Calculated properties

HfNCl(ads) on HfN(100) with Hf/N termination; rev-vdW-DF2; shortest bond from adsorbate Hf to surface N 2.09 Å; shortest bond from adsorbate Hf to surface Hf 2.98 Å; shortest bond from adsorbate Cl to surface Hf 2.66 Å; shortest bond from adsorbate N to surface Hf 1.96 Å; Hf-Cl bond length within the adsorbate 2.60 Å; Hf-N bond length within the adsorbate 1.92 Å